Simulation summary

| compound | symmetry | system | theory | remark | result |
|---|---|---|---|---|---|
| wolframite-type FeVO₄ | - | (001)-oriented surface, 9.5 Å film | PBEsol+U | not the ground state | magnetic moment 0.83 μB per atom |
| ordered MgSe₀.₅Te₀.₅ | R3m | (11-20)-oriented surface, 15.3 Å film | r2SCAN | - | computed smallest direct gap 2.789 eV |
| ZrNbAlC | P6₃mc | - | r2SCAN | - | lattice constant a 3.193 Å; lattice constant c 14.33 Å |
| Sc8CuC4 | P-1 | - | r2SCAN | - | lattice constant a 3.381 Å; lattice constant b 8.243 Å; lattice constant c 8.243 Å |